Simulation summary

Calculations on subsurface interstitial F under the Si/Ti-terminated C54-TiSi2(131) surface (axes a < b < c, the most weakly bound atom of an adsorbed layer of 5.4 F atoms/nm² (4 per cell), with the others left on the surface, most stable site up to 2.15 Å deep) with BEEF-vdW on rescaled rev-vdW-DF2 geometries (remark: the same calculation in rev-vdW-DF2 missed its lab check on pure metals) yield an energy relative to the adsorbed state F* of 2.58 eV.
Calculations on S-site N adjacent to Mo-site Ta (N_S–Ta_Mo) in molybdenite (MoS2) (P6_3/mmc, no. 194) (2H structure with measured lattice constants, Cs-symmetric defect in charge state -1) with PBEsol yield an average N–Mo bond length over 2 bonds to the defect N of 2.003 Å.